First-principles data

PET-OMat-S (machine-learned potential) gives a Ti-for-Ta substitution (next to 8 Ta) in ordered Ta0.875Nb0.125 (space group Im-3m, #229) (1-in-28 replacement) an energy of substitution of 0.16 eV.
PET-OMat-S (machine-learned potential) predicts that a Ge-for-Ga substitution in ScInGa2O6 (space group P-3m1, #164) (1-in-6 replacement) has an energy of substitution of 1.36 eV.
MACE-MPA-0 (machine-learned potential) predicts that a Mg-for-In substitution in a sheet of ordered In0.5Ga0.5S0.5Se0.5 (1-in-9 replacement) has an energy of substitution of -0.63 eV.
LDA predicts that Sb substituting for Se in PbSe (space group Cmcm) (1 in 12) (remark: doubtful: it includes the strain energy of another functional's geometry) has an energy of substitution of 1.89 eV.
PBEsol gives a Sn-for-Ga substitution in ordered Ga0.25Al0.75P0.75As0.25 (space group Pmm2, #25) (1-in-4 replacement) (remark: doubtful: it includes the strain energy of another functional's geometry) an energy of substitution of 1.48 eV.
SevenNet-l3i5 (machine-learned potential) predicts that an O-for-P substitution in ordered AlP0.25As0.75 (space group R3m, #160) (1-in-4 replacement) has an energy of substitution of -1.25 eV.
MACE-MPA-0 (machine-learned potential) gives a Sb-for-Si substitution (site 2 of 2) in G-phase V6Ni16Si7 (1-in-7 replacement) an energy of substitution of 2.70 eV.
PBE+D3 gives C substituting for N (3-fold site) in MgSiN2 (space group P3m1) (1 in 18) (remark: doubtful: it includes the strain energy of another functional's geometry) an energy of substitution of 2.50 eV.
PET-OMAD-S (machine-learned potential) predicts that V substituting for Os in Li2PtOsO6 (space group R-3) (1 in 4) has an energy of substitution of -4.42 eV.
r2SCAN gives a Bi-for-Sn substitution in ordered Sn0.25Si0.75 (space group P-4m2, #115) (1-in-8 replacement) an energy of substitution of 1.23 eV.
PBEsol predicts that In substituting for Sn in SnSi3CGe3 (space group Pmm2) (1 in 4) has an energy of substitution of -0.20 eV.
SevenNet-0 (machine-learned potential) gives an O-for-C substitution in Ti4CN3 (space group R-3m, #166) (1-in-4 replacement) an energy of substitution of -3.78 eV.
PW91 predicts that a S-for-N substitution (next to 1 Al and 4 Sc) in ScAl2N3 (space group P-3m1, #164) (1-in-18 replacement) (remark: doubtful: it includes the strain energy of another functional's geometry) has an energy of substitution of 3.40 eV.
LDA gives a C-for-N substitution (site 3 of 6) in AlB5N6 (space group Cm, #8) (1-in-24 replacement) an energy of substitution of 4.58 eV.
r2SCAN predicts that a La-for-Mg substitution (site 2 of 2) in ordered Mg0.5Cd0.25Zn0.25O (space group Cm, #8) (1-in-8 replacement) (remark: doubtful: it includes the strain energy of another functional's geometry) has an energy of substitution of -0.41 eV.
r2SCAN+D3(BJ)-ATM predicts that a W-for-Na substitution in Na2Au (space group I4/mcm, #140) (1-in-16 replacement) has an energy of substitution of 4.50 eV.